ordered In0.875Al0.125As (space group Pmm2), +3% equibiaxial strain in (001); WC; elastic strain energy 10.58 meV per atom; mean in-plane stress (negative in compression) 2.001 GPa
palladium disulfide (space group Pbca), -1% equibiaxial strain in (001); vdW-DF-cx (remark: doubtful); density of states N(E) averaged over approximately E_F ± 0.4 eV 0.173 states/eV per atom
face-centered cubic gold; PBE; density of states N(E) averaged over approximately E_F ± 0.2 eV 0.292 states/eV per atom; ⟨v_F⟩ 13.25 10⁵ m/s; Hill shear modulus 18.43 GPa; Young's modulus (Voigt–Reuss–Hill average) 52.99 GPa; elastic modulus C11 155.0 GPa; elastic modulus C12 133.4 GPa [measured: shear modulus 28 GPa (hard), Young's modulus 80 GPa (fcc, 293 K), C11 186 GPa (fcc, single crystal, 298 K), C12 157 GPa (fcc)]
zinc-blende GaSb (space group F-43m), +4.5% biaxial strain in the (001) plane, other dimensions held; MACE-MPA-0 (machine-learned potential); frequency of the lowest Γ-point optical mode (negative values denote imaginary frequencies) 176.4 cm^-1
double perovskite La2CrFeO6 (space group R-3), +1.5% axial strain in the [1-100] direction; PBEsol; total magnetic moment per atom 0.20 Bohr magnetons per atom
CSi7 (space group Cm), -1.5% equibiaxial strain in (001); Tersoff (force field); elastic strain energy 4.409 meV per atom; mean in-plane stress (negative in compression) -2.784 GPa
WMo6CrN8 (space group Pm), +2% biaxial strain in the (001) plane; r2SCAN; density of states N(E) averaged over approximately E_F ± 0.4 eV 0.456 states/eV per atom
tantalum hafnium nitride TaHfN (space group P4/nmm); MACE-MPA-0 (machine-learned potential) (remark: without LO-TO splitting); maximum zone-center phonon frequency (no LO-TO splitting) 414 cm^-1